Calculated properties

We ran DFT-LDA on the beryllium hydride (1 1 0) surface (I-42d, #122) (13.9 Å thick) and found that its E_vac − E_CBM is 2.5 eV.

We ran r2SCAN meta-GGA on the (100) surface of AgCuAl2Se4 (I-42m) (8.4 Å film) and found that its E_vac − E_CBM is 4.7 eV.